When Zr2NiAu3Al2 [P3m1] is calculated with MACE-MPA-0 (machine-learned potential), the bulk modulus K is 140 GPa. We ran vdW-DF2 on YHSe2 [P21/m] and found that its formation enthalpy is -1.3 eV atom⁻¹. When a cobalt-on-platinum substitution (Co_Pt) in Pt3In2 [P63/mmc] (on 1 of 24 sublattice sites) is calculated with r²SCAN, the substitution energy is 1.3 eV. When BaBiCuS3 [Cmcm] is calculated with r²SCAN, the lattice parameter a is 4.083 Å, the unit cell dimension b is 13.49 Å, the c-axis length is 10.51 Å, the ρ is 5.810 g/cc, the mean NN distance is 2.581 Å and the mean Ba–neighbor distance (6 nearest neighbors) is 3.207 Å. We ran r²SCAN on the neutral palladium vacancy (V_Pd) (site 2 of 4) in Pd7Cu3 [C2/m] (supercell of 30 atoms, under palladium-rich conditions) and found that its formation energy is 1.3 eV. When the neutral germanium vacancy (V_Ge) (site 2 of 7) in Sn3Ge7Si2 [P3m1] (36 atoms per supercell) is calculated with r²SCAN, the DOS within ~0.4 eV of EF is 0.208 states/eV per atom. When TiWMo2Se4Te4 [Cm] is calculated with PET-OMAD-S (machine-learned potential) (remark: doubtful: it includes the strain energy of another functional's geometry), the mixing energy relative to WMoSe2Te2 and TiMoSe2Te2 in the C2/m structure is -0.802 meV atom⁻¹. When Th4PNAs2O2 [Pm] is calculated with r²SCAN (remark: doubtful: this method may have relaxed the cell to another structure than the given one), the harmonic average of the effective mass of holes over crystal directions is 0.858 m₀.